DFT results

When a (100)-oriented surface of tetragonal hafnium palladium silicide (HfPd2Si2) (space group I4/mmm, #139) (t_film = 5.8 Å) is calculated with HSE06, the work function Φ is 4.59 eV.

When Pd8CdGa3 (space group P1) is calculated with PBEsol, the V/N is 14.8 A^3/atom.

When the (100) surface of ZrIn2Al (space group I4/mmm) (6.2 Å film) is calculated with HISS, the electronic DOS in a window of about ±0.2 eV centered on the Fermi energy is 0.474 states/eV per atom.

We ran HSE06 on As replacing Al (As(Al)) in monoclinic AlNbO4 (space group C2/m, #12) (1 in every 6 substituted) and found that its computed max. energy gap near EF is 3.200 eV and its computed occupied-unoccupied gap is 3.200 eV.

We ran r2SCAN on Ag replacing Cu (Ag(Cu)) (site 4 of 5) in orthorhombic SrMgCu10 intermetallic (space group Pmmm, #47) (1 in every 40 substituted) and found that its electronic DOS in a window of about ±0.4 eV centered on the Fermi energy is 0.337 states/eV per atom.

We ran PBEsol on a (110)-oriented surface of monoclinic Ta4W3Mo4 intermetallic (space group C2/m, #12) (t_film = 4.4 Å) and found that its E_surf is 3.20 J m⁻².

When tetragonal Mg2SeTe (space group P4/mmm, #123) is calculated with HSE06, the computed minimum direct band gap is 1.674 eV.

When a (010)-oriented film of Hf2ZrIn3 intermetallic (~13 Å thick ({110} of the parent tetragonal lattice), outermost In replaced by Ga) is calculated with PBEsol, the electronic DOS in a window of about ±0.2 eV centered on the Fermi energy is 0.691 states/eV per atom.